Q: What does optB86b-vdW give for vanadium at the niobium position in trigonal HfNbS4 (hafnium niobium sulfide) in P-3m1 (substitution level 1/4) (remark: doubtful: it includes the strain energy of another functional's geometry)?
A: The substitution energy is 0.72 eV.

Task: estimate the PET-MAD-S 1.6 (machine-learned potential) result for tetragonal ordered K0.25Rb0.75Bi2 in P-4m2.
Answer: E_f -0.36 eV per atom

Q: What does PBEsol give for trigonal ordered Cd0.25Hg0.25Zn0.5S in P3m1?
A: The unit cell dimension a is 3.942 Å and the lattice constant c is 13.13 Å.

Task: estimate the PBE result for trigonal In2GaNAs2 in P3m1.
Answer: N(E) within ~0.4 eV of E_F 0.102 states/eV per atom

Q: What does PBEsol give for the trigonal Nb2CN(11-20) surface in P3m1 (8.1 Å thick layer)?
A: The N(E) within ~0.2 eV of E_F is 0.544 states/eV per atom.

Experiment gives NiSi (Pnma) a work function of 4.84 eV.
Q: What does PBE give for the MnP-type nickel monosilicide(1 0 0) surface in Pnma (5.1 Å thick layer)?
A: The E_vac − E_F is 4.81 eV.

Task: estimate the PBEsol result for monoclinic PtNiGe2 (platinum nickel germanide) in P21/m.
Answer: unit cell dimension a 5.445 Å, b 3.595 Å, lattice constant c 6.005 Å, density 11.27 g/cm3, ⟨d_NN⟩ 2.390 Å and angle β between the conventional lattice vectors a and c 90.09 degrees

Task: estimate the PBE0@PBE result for the germanium-I(0 0 1) surface (H-terminated 8.5 Å slab).
Answer: calculated lowest direct band-gap energy E_dir 2.709 eV